Computed values

formula & space group & system & functional & strain energy [meV atom⁻¹] & shear stress [GPa] \\
\hline
FePtNi4 & #12 & +1.8% shear, axes [001] and [010] & PET-OMat-S (machine-learned potential) & 1.553 & 2.344 \\